With HSE06 on r2SCAN geometries, we obtain for an O atom (bonded to 1 In, 1 Ga and 1 Zn; 3.36 Å from the defect) at an O vacancy (charge +2; the missing O was bonded to 3 In; nearest metals In at 2.3 Å, In at 2.4 Å, In at 3.0 Å, Ga at 3.5 Å and In at 3.6 Å) in InGaZnO4 (amorphous, low density, 5.53 g/cm³) (remark: such values missed their lab check; a learned potential made the glass; includes a lasting rearrangement of the glass) an oxygen-17 quadrupolar coupling C_Q of 5.72 MHz.